DFT results

InAlO3 (Cm) by PBEsol → hole effective mass m_h* harmonically averaged over directions 1.492 m₀
Na3LiTa2Nb2O12 (Cm) by PBE (remark: doubtful) → hole effective mass m_h* harmonically averaged over directions 5.186 m₀
MgCdSi2As4 (I-4) by r2SCAN → hole effective mass m_h* harmonically averaged over directions 0.248 m₀, largest normal-mode wavenumber at the simulation cell's Brillouin-zone center 390.4 cm⁻¹, energy relative to the composition-weighted average of CdSiAs2 and MgSiAs2 in their I-42d forms -1.741 meV/atom
Mo3SSe5 (Cm) by optB88-vdW → hole effective mass m_h* harmonically averaged over directions 0.864 m₀
Mg2Zn2SnSiO8 (Imm2) by PBEsol (remark: doubtful: two programs disagree under PBEsol) → hole effective mass m_h* harmonically averaged over directions 2.153 m₀
Hf2Se3S (P-3m1) by PBE+D3(BJ) → hole effective mass m_h* harmonically averaged over directions 0.292 m₀, arithmetic mean of the Voigt and Reuss shear moduli 26.86 GPa, Young's modulus (Voigt–Reuss–Hill average) 64.75 GPa, elastic stiffness c11 125.5 GPa, elastic stiffness c12 23.69 GPa, elastic stiffness c13 8.22 GPa
Sc2GaBAl4N8 (I-4m2) by revPBE (remark: doubtful) → hole effective mass m_h* harmonically averaged over directions 2.532 m₀
Al6As2PSb3 (Cm) by PBE → hole effective mass m_h* harmonically averaged over directions 0.198 m₀, arithmetic mean of the Voigt and Reuss shear moduli 34.00 GPa, Young's modulus (Voigt–Reuss–Hill average) 85.28 GPa, largest normal-mode wavenumber at the simulation cell's Brillouin-zone center 385.5 cm⁻¹, energy relative to the composition-weighted average of Al2AsSb and Al2PSb in their R3m forms -0.445 meV/atom
Cs2Pt3S2Se2 (Fmm2) by r2SCAN → hole effective mass m_h* harmonically averaged over directions 1.010 m₀
WMoSe3Te (C2/m), two-dimensional crystal, 2-layer stack by r2SCAN+D3(BJ) → hole effective mass m_h* harmonically averaged over directions 1.109 m₀
SbAsS3 (Pmn2_1) by PBE+D3(BJ) → hole effective mass m_h* harmonically averaged over directions 1.007 m₀
GaSc2AlN4 (Pm) by optB88-vdW → hole effective mass m_h* harmonically averaged over directions 1.684 m₀
WSSe (R3m), two-dimensional crystal, 3-layer stack by WC → hole effective mass m_h* harmonically averaged over directions 0.839 m₀
ordered In0.8Ga0.2P (R3m) by r2SCAN → hole effective mass m_h* harmonically averaged over directions 0.179 m₀
β-indium monoselenide, two-dimensional crystal, 3-layer stack by PBE+D3(BJ) → hole effective mass m_h* harmonically averaged over directions 2.074 m₀
4H-PbI2 (P63mc) by r2SCAN+D3(BJ) → hole effective mass m_h* harmonically averaged over directions 1.042 m₀
MgCd2Zn3O6 (C2) by r2SCAN+D3(BJ)-ATM → hole effective mass m_h* harmonically averaged over directions 0.586 m₀
GaAl5As5P (Pm) by LDA → hole effective mass m_h* harmonically averaged over directions 0.346 m₀
MgCd2ZnTeS3 (P1) by PBEsol → hole effective mass m_h* harmonically averaged over directions 0.322 m₀, energy relative to the composition-weighted average of MgCd2ZnTe4 and MgCd2ZnS4 in their I-4 forms 24.75 meV/atom
zinc metasilicate (C2/m) by r2SCAN (remark: doubtful) → hole effective mass m_h* harmonically averaged over directions 1.248 m₀
Pb2ZrHfO6 (P4mm) by RPBE → hole effective mass m_h* harmonically averaged over directions 0.653 m₀
InGa2Al2Sb5 (Cm) by r2SCAN → hole effective mass m_h* harmonically averaged over directions 0.099 m₀
BeZn2F6 (C222) by PBE+D3(BJ) (remark: doubtful) → hole effective mass m_h* harmonically averaged over directions 3.933 m₀
Ag4Ga4S6TeSe (P1) by PBEsol+D3(BJ) → hole effective mass m_h* harmonically averaged over directions 0.264 m₀